- dissociation of adsorbed Rh(CH₂CHCH₂)₃ into adsorbed Rh(CH₂CHCH₂)₂(CH₂CHCH) and H on H-precovered Rh(211) (11.2 H atoms per nm²), surface cell area 1.78 nm²: harmonic transition-state theory on RPBE//rev-vdW-DF2 (remark: only an estimate, as no saddle converged; may be too fast, as any rise to the separated fragments isn't counted; the reactant is unbound in this method, so this means little) log10(k_f/s⁻¹) at 200 °C 9.3, log10(k_f/s⁻¹) at 300 °C 10.0, log10(k_f/s⁻¹) at 400 °C 10.6
- substitutional Mo on Ru sites at the RuAl(110)/3C-SiC(111) interface (Si-terminated SiC), interfacial solute density of one atom per 1.64 nm², 13:20 surface cells in coincidence at 16.1°, SiC side strained by 0.8% and -1.3%: DFT (r2SCAN) (remark: not checked against measurements; an idealized interface, with no sites tried inside the SiC; the host has moments that may be an artifact) free surface segregation energy, bulk RuAl substitutional site → RuAl fracture surface (negative when surface-bound) -0.93 eV
- V_O–H complex near the a-HfO₂/a-In₂O₃ interface, a-HfO₂ side of interface 1, d = 0.0 Å: hybrid DFT (HSE06) (remark: one site in one model; the defect moves or rebonds away from this site; a lower structure may be missing; the passivant doesn't stay bonded at the defect; its depth differs with its charge; not checked against measurements) binding energy (positive if bound) relative to interstitial H 5.4 Å into the amorphous HfO₂, Fermi level at the VBM of amorphous In₂O₃ 0.06 eV, H binding energy relative to interstitial H 5.4 Å into a-HfO₂, positive if bound, E_F at midgap of a-In₂O₃ 0.06 eV, H dissociation energy to interstitial H 5.4 Å into a-HfO₂, E_F at the CBM of a-In₂O₃ 0.06 eV
- extra lead atom in CH₂-bridged organosilicate glass (SiCOH) with a CH₂ bridge fraction of 0.25, q = 0 e, averaged over the simulation cells: r2SCAN+rVV10 on r2SCAN geometries (remark: not checked against measurements; the glass is a bond-switching model; a lower path may be missing) overall barrier to travel 10 Å from the most stable position 1.93 eV
- GaSb (F-43m) with Be on 6.25% of the Ga sites (1.1×10²¹ cm⁻³), periodic array of neutral dopants, at the undoped r2SCAN+rVV10 lattice, no spin-orbit coupling: DFT (r2SCAN) (remark: not checked against measurements) CBM-referenced L-valley energy of the dopant-free host 0.195 eV, doping-induced change in the conduction valley offset E_L − E_c -0.072 eV, conduction valley offset ΔE_Δ from the band edge at k/k_X = 0.81 in the undoped crystal 0.559 eV, doping-induced change in the Δ-valley energy (k = 0.81 ΓX) relative to the conduction band edge -0.107 eV
- β-gallium sesquioxide, nearest-neighbor F_O–Vac_Ga pair, charge -1, spin 1/2, on the Ga site with 4 O at a mean 1.84 Å and the O site with 3 Ga at a mean 1.91 Å, about Cs symmetry, nucleus: F with 2 Ga at 1.95 to 1.96 Å, part of the defect, 7.44 Å from the atom with the most spin: hybrid DFT (HSE06) (remark: in a test radical the isotropic part was over 25% off the all-electron value) ¹⁹F isotropic hfc constant 0.31 MHz, anisotropic hf coupling A_aniso of ¹⁹F (A∥ = A_iso + 2A_aniso) -0.22 MHz
- 4H-SiC (P63mc), Be on C's site, 4H polytype, charge +4, on the C site with 4 Si at 1.89 Å, atom: Be with 3 C at 1.83 Å and 6 Si at 2.31 to 2.39 Å, part of the defect: HSE06 ΔSCF on r2SCAN geometries (remark: such values missed their lab check, which had only other elements) Be 1s binding energy minus that of beryllium substituting for silicon in charge state -2 5.06 eV
- β-trisilicon tetranitride, nearest-neighbor P_Si–P_Si pair, M_tot = 0 μ_B at q = +2, M_tot = 1 μ_B at q = +1: DD-r2SCAN (remark: one charge is never the lowest (negative U); the pair isn't bound at some charges; such values missed their lab check) relaxation energy in charge state +2, from the equilibrium geometry of charge state +1 2.23 eV, HR factor, q = +2, starting at the q = +1 geometry 32, effective phonon energy at charge +2, +2/+1 configuration coordinate 66 meV, relaxation energy in charge state +1, from the equilibrium geometry of charge state +2 1.30 eV, HR factor, q = +1, starting at the q = +2 geometry 24, effective phonon energy at charge +1, +2/+1 configuration coordinate 50 meV
- rhombohedral lanthanum aluminium oxide, point defect Mn_Al, M_tot = 3 μ_B at q = +1, M_tot = 4 μ_B at q = 0: HISS + one-dimensional multiphonon theory with HSE06 coupling (remark: a lower electronic state was found; the carrier changes its orbital on the way; from an extrapolated curve; other routes probably dominate; such values missed their lab check badly, and real capture can be far faster) direct multiphonon-emission cross section for conduction-band electron capture at room temperature, q = +1 2e-22 cm²
- chlorinated rutile TiO2(110), with 2.6 terminal Cl and 2.6 bridging Cl per nm², surface Cl atom (bonded to Cl and Ti; 0.2 Å above the adsorbate-free surface's top heavy atom) beside reacted F2 (split into 2 × F (on Ti)), surface concentration Γ = 0.87 nm⁻²: HSE06 ΔSCF on r2SCAN+rVV10 geometries (remark: its lab check passed, but had no case like this; other products may be lower; less sure, as electrons probably drifted into a level that the hole pulls down) E_B(Cl 2p3/2) (adsorbate-free surface E_vac = 0, calibrated to one experimental line) 205.77 eV
- monoclinic hafnium(IV) oxide (P2₁/c, No. 14), nearest-neighbor F_O–Mg_Hf pair, charge 0, spin 1/2, on the O site with 3 Hf at a mean 2.08 Å, about C1 symmetry, nucleus: O with 3 Hf at 2.04 to 2.18 Å, 2.64 Å from the atom with the most spin: PBEsol on HSE06 geometries (remark: this charge is never the stable one) a_iso(¹⁷O) -9.38 MHz, uniaxial hyperfine constant b of the oxygen-17 nucleus (A∥ = a + 2b) -15.0 MHz, N↑ − N↓ in the atom's Voronoi cell 0.095 electrons
- amorphous indium-gallium oxide (1:5 In:Ga), O atom (bonded to 2 In and 1 Ga; 3.28 Å from the defect) at an O vacancy (charge 0; the missing O was bonded to 1 In and 2 Ga; nearest metals Ga at 1.3 Å, Ga at 1.8 Å, In at 2.4 Å, Ga at 3.3 Å and Ga at 3.6 Å): LAK on r2SCAN geometries (remark: such values missed their lab check; a learned potential made the glass) NQCC C_Q for ¹⁷O 4.11 MHz
- the reaction AlH(CH3)2F* + RuF4* → Ru(CH3)F4* + AlH(CH3)F* on Al/Ru-terminated RuAl(110): harmonic transition-state theory on r2SCAN+rVV10//rev-vdW-DF2 (remark: the same calculation in rev-vdW-DF2 missed its lab check on barriers; the energy of spin polarization is rev-vdW-DF2's; only an estimate, as no saddle converged; the slab's lower magnetic state isn't used) log10 of the forward reaction rate per site in s⁻¹ at unit coverages and 200 °C 0.9, log10 of the forward reaction rate per site in s⁻¹ at unit coverages and 300 °C 3.0, log10 of the forward reaction rate per site in s⁻¹ at unit coverages and 400 °C 4.4
- calcium difluoride (Fm3̄m, No. 225), nearest-neighbor Sc_Ca–Vac_Ca pair, in the energetically most favorable arrangement on its migration route: DFT-PBEsol (remark: not checked against measurements) lowest of the three principal elastic dipole components, charge -1, Fermi level pinned to the VBM (positive = lattice dilation) -0.4 eV, intermediate principal value of the force dipole tensor (elastic dipole, positive for dilation of the crystal) in the -1 charge state, E_F at the valence band top 1.5 eV, P_max(q = -1, E_F = E_VBM), largest eigenvalue of the elastic dipole tensor (positive = expansion) 1.9 eV
- ordered Mg₀.₅Zn₀.₅Se (P4̄m2, No. 115), point defect As_Mg, ordered alloy: r2SCAN+rVV10 with HSE06 band edges (remark: such peaks were too low in GaN) emission peak energy for radiative hole capture in charge state 0 0.99 eV
- reaction Mo(PhMe)2* → Mo(cyclo[C(CH2)CHCHCHCHCH])(PhMe)* + H* on Mo(110) precovered with 9.1 CO per nm², surface cell area 1.75 nm²: rev-vdW-DF2 (remark: this method missed its lab check on clean surfaces' barriers) barrier height from the adsorbed reactant to the transition state 0.28 eV, coverage-induced shift of the transition-state energy from its clean-surface value, both relative to the gas phase -0.03 eV
- CH3 adsorbed on Si-terminated tetragonal MoSi2(112) precovered with 3.6 (Cp) per nm², surface cell area 1.65 nm²: rev-vdW-DF2 (remark: the search may have missed a lower arrangement of the layer) smallest bond length between C of the adsorbate and Si of the surface 1.90 Å, C–H bond distance in the adsorbate 1.10 Å
- initially unpassivated iridium (100) surface with fluorine adsorbed to an areal density of 27.2 atoms/nm², removal of one surface atom as IrF2(g), 1.18 nm² surface cell: RPBE//r2SCAN+rVV10 (remark: not checked against measurements; a rebuilt layer, which a real surface needn't reach; an upper bound) ΔE_removal at the most favorable site found, with any ligands drawn from the surface 1.59 eV
- ordered inverse spinel dizinc stannate (P4₁22, No. 91), point defect Ru_Sn: r2SCAN with HSE06 band edges (remark: less sure for a partly filled d or f shell; the host's gap may be too narrow) (0/+1) level relative to the valence band maximum 2.04 eV, (0/+1) level's depth below the conduction band minimum 1.23 eV
- monoclinic ZrO2 (P21/c), La on Zr's site next to Nb on Zr's site, charge 0, atom: O with 1 Nb at 1.94 Å and 2 Zr at 2.15 to 2.21 Å, 1.9 Å from the defect: PBEsol ΔSCF on r2SCAN geometries (remark: such values missed their lab check) O 1s XPS chemical shift vs. the equivalent site in the defect-free crystal 0.40 eV, O 1s core-level binding energy shift relative to the average over O sites in the perfect crystal 0.17 eV
- In-Ga-Zn oxide (amorphous, 2:3:1 metal atomic ratio), O atom (bonded to 1 In, 1 Ga and 1 Zn; 3.75 Å from the defect) at an O vacancy holding two H (charge +2; as one H on metal and a hydroxyl; the missing O was bonded to 1 In and 2 Ga; nearest metals Ga at 1.9 Å, In at 2.1 Å, Ga at 2.5 Å, In at 3.1 Å and Ga at 3.5 Å): HSE06 on r2SCAN geometries (remark: such values missed their lab check; a learned potential made the glass; the sign means little, as η is near 1) NQCC C_Q for ¹⁷O 4.14 MHz
- reaction Pt(CH3)2(CO)2* → Pt(CH3)2(CO)* + CO* on Si-terminated PtSi(011) (axes b < a < c) precovered with 3.8 CH3 per nm², surface cell area 1.58 nm²: harmonic transition-state theory on rev-vdW-DF2 (remark: this method missed its lab check on clean surfaces' barriers; may be too fast, as any rise to the separated fragments isn't counted) log10(k_f/s⁻¹) at 200 °C 11.2, log10(k_f/s⁻¹) at 300 °C 11.7, log10(k_f/s⁻¹) at 400 °C 11.9, base-10 logarithm of the reaction probability per incident gas molecule at 300 °C, if not blocked by the layer 0.0
- quartz (silicon(IV) oxide) (P3₂21, No. 154), nearest-neighbor B_Si–Kᵢ pair, charge +1, spin 1/2, about C1 symmetry, nucleus: Si with 4 O at 1.59 to 1.65 Å, 1.65 Å from the atom with the most spin: hybrid DFT (HSE06) N↑ − N↓ in the atom's Voronoi cell -0.006 electrons, s-orbital spin population in the atom's PAW sphere -0.004 electrons, p contribution to the site's PAW-sphere spin magnetisation -0.009 electrons, atomic d spin population ρ_d (PAW sphere) 0.001 electrons
- Ge-O bond breaking by H₃PO₄(aq) in GeO₂ modeled as a Ge(OH)₃-OGe(OH)₃ cluster, associative attack at 1 molar etchant, with 2 more water molecules included explicitly: ωB97M-V/C-PCM//B3LYP-D4 (remark: this method missed its lab check) Gibbs free energy barrier at 25 °C (largest rise from the reactants or any preceding minimum) 33.1 kJ mol⁻¹, log10(k_Eyring/s⁻¹) per bond at 25 °C with 1 mol/L etchant 7.0